Simulation summary

r²SCAN with semicore states gives an O atom (bonded to 1 In and 2 Ga at 1.90 to 2.17 Å) in amorphous InGaZnO4 (cooled at 270 K/ps) (defect-free, quenched sample 5) (remark: such values missed their lab check; a learned potential made the glass) a quadrupole coupling C_Q of ¹⁷O of 3.57 MHz.

r²SCAN+rVV10 gives the band of the Si-I stretch of I bonded to Si (mixed with the skeletal bend at SiH2 bonded to I and O; one mode per cell) at the reacting site after the step O-H* + SiH2I2 → O-SiH2I* + HI on (101)-oriented alpha-cristobalite SiO₂ with 4.9 Q3 Si-OH surface sites per nm² (cell covering 1.6 square nanometres) (remark: such values missed their lab check in r2SCAN+rVV10; the product may have lower forms; less sure, as it couples to atoms that were held) a harmonic wavenumber of 355 cm-1 and a harmonic wavenumber with D in place of H of 345 cm-1.

PBE0-D3(BJ) gives the gas-phase reaction S(OtBu)2 → S(OH)(OtBu) + Me2C=CH2 (remark: not checked against measurements) an activation enthalpy at 298 K (one step) of 194.9 kJ/mol and an activation entropy at 298 K and 1 bar (one step) of 19 J/(mol K).

HSE06-D3(BJ) on r²SCAN+rVV10 geometries gives an antiparallel bilayer of H-WTe2 on H-MoTe2 in AbA AcA stacking (registry given bottom first, anions in caps, strained to a shared lattice constant a) (remark: not checked against measurements) an electrostatic potential step (vacuum above minus below) of 13.1 mV.

r²SCAN+rVV10//rev-vdW-DF2 predicts that the reaction Ru(Me-amd)2(CO)2(g) + 4 O2(g) → Ru(s) + 4 CO2(g) + 4 HCN(g) + 2 CO(g) + 7 H2(g) (Me-amd: N,N'-dimethylacetamidinate) (remark: this method missed its lab check, putting depositions too far uphill) has an electronic reaction energy of -5.01 eV, a reaction free energy with each gas at 1 bar (200 °C) of -14.33 eV, a reaction free energy with each gas at 1 bar (300 °C) of -15.91 eV and a reaction free energy with each gas at 1 bar (400 °C) of -17.50 eV.

one-shot HSE06 on r²SCAN+rVV10 orbitals and geometries predicts that a free-standing (101) film of 8 cation layers cut from polar orthorhombic (Pca21) HfO2 (polar axis c, with 1 × (O replaced by N on the positive face and O replaced by F on the negative face) per 36 Å² cell) (remark: not checked against measurements) has a surface energy (mean of both faces, relative to the crystal and free HF and NH3 and H2O at 0 K) of 1.8 J/m2, an energy relative to the bulk monoclinic (P21/c) phase and free HF and NH3 and H2O at 0 K of 582.7 meV per cation, an energy of the crystal that it was cut from relative to the bulk monoclinic (P21/c) phase of 71.9 meV per cation, an energy change from the bare film (per pair of charges put on the faces, taking up HF and NH3 and giving off H2O, negative if favorable) of -0.601 eV and a change in ionisation energy from the bare film (from the bulk band edge, mean of both faces) of 0.45 eV.

PBEsol on HSE06 geometries gives a substitutional Ga dopant neighboring a vacancy in c-Si (charge -1, spin 1, about C3v symmetry, nucleus: Si with 4 Si at 2.35 to 2.37 Å, 2.37 Å from the atom with the most spin, mean of 6 alike) a net spin on the atom (in its Voronoi cell) of 0.044 electrons.

HSE06 hybrid DFT predicts that an O vacancy in amorphous Ga2O3 (180-atom sample no. 7) (remark: a learned potential made the glass; not checked against measurements; corrected for the glass's own relaxation) has a long-range migration barrier from the deepest site (charge +2) of 1.64 eV.

transition-state theory on r²SCAN+rVV10 predicts that (diisopropylamino)silane adsorbed on bare Mo(110) (1.12 nm² cell) has a Arrhenius activation energy of molecular desorption (250 °C) of 3.28 eV, a log10 of the prefactor of molecular desorption in s⁻¹ (250 °C) of 18.6, a log10 of the rate constant of molecular desorption in s⁻¹ (150 °C) of -20.5, a log10 of the rate constant of molecular desorption in s⁻¹ (250 °C) of -13.0, a log10 of the rate constant of molecular desorption in s⁻¹ (350 °C) of -8.0 and a log10 of the rate constant of molecular desorption in s⁻¹ (450 °C) of -4.3.

HSE06-D3//r²SCAN+rVV10 gives atomic F adsorbed on fluorinated monoclinic ZrO2(-111), with 18.0 F per nm² (areal density of adsorbates: 0.75 nm⁻²) (remark: not checked against measurements; the surface is metastable, as it has a lower form; a bond of the surface opens) an adsorption energy (negative if bound) of -1.55 eV and an adsorption energy (against half a free F2 molecule) of -0.77 eV.

scalar-relativistic r²SCAN gives an isolated pair of neutral Mn and Mo atoms (lowest electronic state found, spin-unrestricted) an expectation value of S² (0.6 Å apart) of 3.76, an expectation value of S² (0.7 Å apart) of 0.79, an expectation value of S² (0.8 Å apart) of 0.79, an expectation value of S² (0.9 Å apart) of 0.80, an expectation value of S² (1 Å apart) of 0.85 and an expectation value of S² (1.1 Å apart) of 0.93.

harmonic transition-state theory on optB88-vdW//rev-vdW-DF2 gives AlHF* dissociation to AlF* + H* at the (111) surface of iridium (remark: the same calculation in rev-vdW-DF2 missed its lab check on barriers; no saddle was found on the path) a log10 of the backward rate constant in s⁻¹ (300 °C, per site at unit coverages) of 12.3.

HSE06 hybrid DFT gives Bi on the La site in cubic La₂O₃ (8a site, 6-fold coordinated by O, average neighbour distance 2.45 Å, with elemental reservoirs) (remark: a hybrid suits this metal reservoir poorly; not checked against measurements) a formation energy with Fermi level in mid gap of 6.30 eV, a most stable charge with Fermi level in mid gap of 0.00 e, a formation energy with Fermi level at valence band top (charge +2) of 3.07 eV, a formation energy with Fermi level at valence band top (charge 0) of 6.30 eV and a formation energy with Fermi level at valence band top (charge -2) of 14.03 eV.

LAK on r²SCAN geometries gives an O atom (bonded to 3 In and 1 Zn; 3.18 Å from the defect) at an O vacancy (charge +2; the missing O was bonded to 1 In, 1 Ga and 2 Zn; nearest metals In at 2.2 Å, Zn at 2.6 Å, Zn at 2.8 Å, Ga at 2.9 Å and Zn at 3.0 Å) in amorphous oxide with a metal composition of In:Ga:Zn = 5:1:6 (remark: such values missed their lab check; a learned potential made the glass; the structure isn't a minimum in HSE06) a quadrupole coupling C_Q of ¹⁷O of -2.50 MHz.

ωB97M-V without VV10//ωB97X-D3(BJ) gives gaseous ReO3H (name: hydridotrioxorhenium) (remark: not checked against measurements) a mean static electronic polarizability of 6.79 Å³.

transition-state theory on rev-vdW-DF2//r²SCAN+rVV10 gives the etch step *Nb + *Br → NbBr(g) (the Nb is an adatom, and takes Br from the terrace) on (110) surface of niobium carrying 0.8 Br per nm² on the terrace (simulation cell with a 1.23 nm² cross-section parallel to the surface) (remark: not checked against measurements; its electronic state is in doubt; the products lie above the transition state; the saddle may be that of another motion) a log10 of the rate constant of crossing the barrier in s⁻¹ (25 °C) of 5.7, a log10 of the rate constant of crossing the barrier in s⁻¹ (250 °C) of 8.6 and a log10 of the rate constant of crossing the barrier in s⁻¹ (600 °C) of 10.1.

r²SCAN-D4//ωB97X-D3(BJ) predicts that the gas-phase ion-pair formation e⁻ + SiOI → SiI⁺ + O⁻ + e⁻ (remark: not checked against measurements) has a thermochemical threshold energy at 0 K of 11.70 eV.

PBEsol on r²SCAN geometries gives an O vacancy (4.2 Å into the amorphous HfO2 from the electrode's outer plane; nearest its centre are O at 0.2 Å, Hf at 1.9 Å and Hf at 2.1 Å) in a stack of TiN(001)/a-HfO₂/TiN(001) MIM structure with 5.2 added oxygen atoms per nm² (remark: atoms' shifts narrowly missed their lab check; one small model of the interface; the stack has a lower, rebuilt form; includes a wider rearrangement of the stack; atoms move off their sites; the defect has rebonded away from its first site) an initial-state O 1s binding-energy shift caused by the defect (one atom 0.2 Å from the defect's centre) of 0.19 eV, an initial-state Hf 4f binding-energy shift caused by the defect (one atom 1.9 Å from the defect's centre) of 0.20 eV, an initial-state Hf 4f binding-energy shift caused by the defect (one atom 2.1 Å from the defect's centre) of 0.29 eV, an initial-state Hf 4f binding-energy shift caused by the defect (one atom 2.2 Å from the defect's centre) of 0.12 eV, an initial-state O 1s binding-energy shift caused by the defect (one atom 2.3 Å from the defect's centre) of 0.23 eV and an initial-state O 1s binding-energy shift caused by the defect (one atom 2.4 Å from the defect's centre) of 0.07 eV.

PBEsol + Landauer transport gives the asymmetric 45.0° grain boundary (4 -4 1)/(-1 -14 10) (Σ99) in fcc Cu (remark: the same calculation in r2SCAN missed its lab check; a form of nearly equal energy has another resistance) a specific resistance of 0.208 fΩ m², a mean electron reflection probability of 19.5 % and a Landauer conductance per area of 0.9374 ×10¹⁵ S/m².

ωB97X-D3(BJ) gives gaseous Mg(vinyl)2⁻ (doublet, anion of: divinylmagnesium) a Mg-C distance (center to ligand) of 2.150 Å and a C-Mg-C angle of 118 degrees.

r2SCAN meta-GGA gives an O atom (bonded to 2 Ga and 2 Zn; 3.05 Å from the defect) at interstitial H (charge -1; as a hydroxyl; nearest metals Ga at 2.3 Å, Zn at 2.4 Å, Ga at 2.7 Å, Ga at 2.8 Å and Zn at 2.9 Å) in amorphous oxide of Ga and Zn in the atomic ratio 1:2 (remark: not checked against measurements; a learned potential made the glass; metals trap two of the electrons, and in HSE06 such forms are almost never as stable as charge +1; without the cell's charged background, about 0.2 eV higher per unit of positive charge; with the core hole its sign may differ) an initial-state O 1s binding-energy shift (relative to its element's mean in the defect-free film) of 0.12 eV and an initial-state O 1s binding-energy shift (relative to the same atom without the defect) of 0.10 eV.

HSE06 on r²SCAN geometries gives an O atom (neighbours Ga at 1.80 Å (which has 3 O), Ga at 1.85 Å (3 O), Zn at 2.03 Å (4 O); 2.58 Å from the defect) at an O vacancy holding one H (charge -1; as H on metal; the missing O was bonded to 1 Ga and 3 Zn; nearest metals Ga at 1.8 Å, Zn at 1.9 Å, Zn at 2.2 Å, Zn at 2.6 Å and Zn at 3.3 Å) in amorphous oxide with a metal composition of In:Ga:Zn = 1:3:6 (remark: such values missed their lab check; a learned potential made the glass; metals trap two of the electrons, and in HSE06 such forms are almost never as stable as charge +1) a quadrupole coupling C_Q of ¹⁷O of 4.27 MHz and a field-gradient asymmetry η of 0.67.

r²SCAN + SOC gives AgO (P42/mmc) (r2SCAN structure) a product ρλ of resistivity and mean free path (constant mean free path, along a) of 22.3 ×10⁻¹⁶ Ω m², a product ρλ of resistivity and mean free path (constant mean free path, along c) of 12.7 ×10⁻¹⁶ Ω m² and a product ρλ of resistivity and mean free path (constant mean free path, from the conductivity's mean over directions) of 17.8 ×10⁻¹⁶ Ω m².

RPBE ΔSCF on r²SCAN+rVV10 geometries predicts that a Cl atom (bonded to B, and to Al of the surface; one of 2 alike) of intact adsorbed BCl3 on pristine NiAl(110) (adsorbed at an areal density of 1.08/nm²) (remark: not checked against measurements) has a core-level Cl 2p3/2 binding-energy shift (relative to Cl bonded to B in gaseous BCl3, after adding the adsorbate-free surface's work function) of -3.09 eV.

HSE06-D3(BJ) predicts that the band of the antisymmetric Si-C stretch of CH3 bonded to Si (mixed with the rock of CH3 bonded to Si; 2 modes per cell) at the reacting site after the step O-H* + SiMe3Cl → O-SiMe3* + HCl on hydroxylated α-Al₂O₃(0001) with a bridging OH density of 15.3 nm⁻² (cell covering 1.4 square nanometres) (remark: the product may have lower forms) has a mean length of the stretching bonds of 1.879 Å.

ωB97M-V/SMD//B3LYP-D4 with 12 explicit outer waters gives aqueous [WO2(C6H4O2)(OH)(H2O)]⁻ (octahedral, singlet, ligand bound by 2 phenolic O; ligand, in any protonation state: catecholate) a total intrinsic atomic orbital charge on the outer waters of -0.09 e.

ωB97M-V//ωB97X-D3(BJ) predicts that the gas-phase dissociation SF4Br⁻ → SF3Br⁻ + F (remark: not checked against measurements) has a dissociation energy at 0 K of 3.87 eV.

DFT (PBEsol) gives In-substituted wurtzite Al₀.₆₇Sc₀.₃₃N (12.5% cation-site substitution) (zero stress, single Al₂₆Sc₁₆In₆N₄₈ SQS, monodomain state) (remark: not checked against measurements) an elastic constant C11 of 275 GPa, an elastic constant C12 of 142 GPa, an elastic constant C13 of 126 GPa, an elastic constant C33 of 191 GPa and an elastic constant C44 of 85 GPa.